reaction MoH(Cp)* → MoH* + (Cp)* on Mo(321) | harmonic transition-state theory on optB88-vdW//rev-vdW-DF2 (remark: the same calculation in rev-vdW-DF2 missed its lab check on barriers; only an estimate, as no saddle converged) | log10 of the forward rate constant in s⁻¹ (200 °C): -0.3 | log10 of the forward rate constant in s⁻¹ (300 °C): 2.1 | log10 of the forward rate constant in s⁻¹ (400 °C): 3.7 | log10 of the backward rate constant in s⁻¹ (300 °C, per site at unit coverages): -0.9
H–acac bond cleavage in adsorbed Hacac to give acac* and H* on the (10-11) face of Ru, Hacac: acetylacetone (enol), acac: acetylacetonate | harmonic transition-state theory on r²SCAN+rVV10//rev-vdW-DF2 (remark: the same calculation in rev-vdW-DF2 missed its lab check on barriers) | log10 of the forward rate constant in s⁻¹ (200 °C): 8.8 | log10 of the forward rate constant in s⁻¹ (300 °C): 9.6 | log10 of the forward rate constant in s⁻¹ (400 °C): 10.2 | log10 of the backward rate constant in s⁻¹ (300 °C, per site at unit coverages): -0.2 | log10 of the reaction probability per collision from the gas (300 °C): 0.0
Rh(CH2CHCH2)(ads) → Rh(ads) + CH2CHCH2(ads) on Rh(111) | harmonic transition-state theory on optB88-vdW//rev-vdW-DF2 (remark: the same calculation in rev-vdW-DF2 missed its lab check on barriers) | log10 of the forward rate constant in s⁻¹ (200 °C): 8.1 | log10 of the forward rate constant in s⁻¹ (300 °C): 8.8 | log10 of the forward rate constant in s⁻¹ (400 °C): 9.2 | log10 of the backward rate constant in s⁻¹ (300 °C, per site at unit coverages): 10.5
reaction Al(N(CH3)2)* → Al* + N(CH3)2* on Al-terminated θ-CuAl2(001) | harmonic transition-state theory on r²SCAN+rVV10//rev-vdW-DF2 (remark: the same calculation in rev-vdW-DF2 missed its lab check on barriers) | log10 of the forward rate constant in s⁻¹ (200 °C): 5.8 | log10 of the forward rate constant in s⁻¹ (300 °C): 7.1 | log10 of the forward rate constant in s⁻¹ (400 °C): 8.0 | log10 of the backward rate constant in s⁻¹ (300 °C, per site at unit coverages): 4.9
decomposition of surface-bound Co(CO)3(NO) to surface-bound Co(CO)3 and NO on silicon-terminated CoSi2(111) | harmonic transition-state theory on r²SCAN+rVV10//rev-vdW-DF2 (remark: the same calculation in rev-vdW-DF2 missed its lab check on barriers; the path may rise further; only an estimate, as no saddle converged) | log10 of the forward rate constant in s⁻¹ (200 °C): 7.8 | log10 of the forward rate constant in s⁻¹ (300 °C): 8.5 | log10 of the forward rate constant in s⁻¹ (400 °C): 9.0 | log10 of the backward rate constant in s⁻¹ (300 °C, per site at unit coverages): -2.8 | log10 of the reaction probability per collision from the gas (300 °C): -4.6
WHCl4(a) → WCl4(a) + H(a) on the W(110) facet | harmonic transition-state theory on r²SCAN+rVV10//rev-vdW-DF2 (remark: the same calculation in rev-vdW-DF2 missed its lab check on barriers) | log10 of the forward rate constant in s⁻¹ (200 °C): 9.8 | log10 of the forward rate constant in s⁻¹ (300 °C): 10.4 | log10 of the forward rate constant in s⁻¹ (400 °C): 10.9 | log10 of the backward rate constant in s⁻¹ (300 °C, per site at unit coverages): 6.6
bond cleavage in Mo(NH2)(PF3)3* yielding Mo(NH)(PF3)3* and H* on the Mo/N-terminated (001) facet of β-phase Mo2N | harmonic transition-state theory on r²SCAN+rVV10//rev-vdW-DF2 (remark: the same calculation in rev-vdW-DF2 missed its lab check on barriers) | log10 of the forward rate constant in s⁻¹ (200 °C): -1.7 | log10 of the forward rate constant in s⁻¹ (300 °C): 0.9 | log10 of the forward rate constant in s⁻¹ (400 °C): 2.8 | log10 of the backward rate constant in s⁻¹ (300 °C, per site at unit coverages): 2.5
the reaction HCO* → CH* + O* on Si-terminated hexagonal MoSi2(10-11) | harmonic transition-state theory on r²SCAN+rVV10//rev-vdW-DF2 (remark: the same calculation in rev-vdW-DF2 missed its lab check on barriers) | log10 of the forward rate constant in s⁻¹ (200 °C): 8.7 | log10 of the forward rate constant in s⁻¹ (300 °C): 9.5 | log10 of the forward rate constant in s⁻¹ (400 °C): 10.0 | log10 of the backward rate constant in s⁻¹ (300 °C, per site at unit coverages): -1.6
reaction Ta((CH3)3CN)(N(CH3)2)3(NH)* + H* → Ta((CH3)3CN)(N(CH3)2)2(NH)* + HN(CH3)2* on N-terminated ε-TaN(10-11) | harmonic transition-state theory on rev-vdW-DF2 (remark: this method missed its lab check on barriers; a much lower path may exist) | log10 of the forward rate constant in s⁻¹ (200 °C, per site at unit coverages): -13.3 | log10 of the forward rate constant in s⁻¹ (300 °C, per site at unit coverages): -8.6 | log10 of the forward rate constant in s⁻¹ (400 °C, per site at unit coverages): -5.3 | log10 of the backward rate constant in s⁻¹ (300 °C, per site at unit coverages): -13.9
the reaction SiHN(C(CH3)(NCH3))(CH3)* → Me-amd* + SiH* on Ir(111), Me-amd: N,N'-dimethylacetamidinate | harmonic transition-state theory on r²SCAN+rVV10//rev-vdW-DF2 (remark: the same calculation in rev-vdW-DF2 missed its lab check on barriers) | log10 of the forward rate constant in s⁻¹ (200 °C): 10.6 | log10 of the forward rate constant in s⁻¹ (300 °C): 11.0 | log10 of the forward rate constant in s⁻¹ (400 °C): 11.4 | log10 of the backward rate constant in s⁻¹ (300 °C, per site at unit coverages): 7.4
surface reaction CH2CC* + O* ⟶ CHCC* + OH* on the Ni(111) slab | harmonic transition-state theory on r²SCAN+rVV10//rev-vdW-DF2 (remark: the same calculation in rev-vdW-DF2 missed its lab check on barriers) | log10 of the forward rate constant in s⁻¹ (200 °C, per site at unit coverages): 1.1 | log10 of the forward rate constant in s⁻¹ (300 °C, per site at unit coverages): 3.2 | log10 of the forward rate constant in s⁻¹ (400 °C, per site at unit coverages): 4.7 | log10 of the backward rate constant in s⁻¹ (300 °C, per site at unit coverages): 5.3
splitting of SiIOCH(CH3)2* into CH3CH(CH3)O* and SiI* on the C54-TiSi2(111) surface with silicon as the outermost layer | harmonic transition-state theory on RPBE//rev-vdW-DF2 | log10 of the forward rate constant in s⁻¹ (200 °C): 0.9 | log10 of the forward rate constant in s⁻¹ (300 °C): 2.8 | log10 of the forward rate constant in s⁻¹ (400 °C): 4.1 | log10 of the backward rate constant in s⁻¹ (300 °C, per site at unit coverages): 6.4
COH* dissociation into OH* and C* on the Al/Sc-terminated Al3Sc(111) surface | harmonic transition-state theory on optB88-vdW//rev-vdW-DF2 (remark: the same calculation in rev-vdW-DF2 missed its lab check on barriers; no saddle, as the path falls straight to the products) | log10 of the forward rate constant in s⁻¹ (200 °C): 8.9 | log10 of the forward rate constant in s⁻¹ (300 °C): 9.7 | log10 of the forward rate constant in s⁻¹ (400 °C): 10.2
decomposition step of surface-bound cyclic CCHCHCHCH to cyclic CCCHCHCH plus adsorbed H on Al/Rh-terminated RhAl(110) | harmonic transition-state theory on rev-vdW-DF2 (remark: this method missed its lab check on barriers) | log10 of the forward rate constant in s⁻¹ (200 °C): 8.2 | log10 of the forward rate constant in s⁻¹ (300 °C): 9.1 | log10 of the forward rate constant in s⁻¹ (400 °C): 9.8 | log10 of the backward rate constant in s⁻¹ (300 °C, per site at unit coverages): 6.0